Calculated properties

(110)-oriented ScV4Ru5 surface [No. 123], 8.5 Å film
functional: HISS
workfunction: 4.67 eV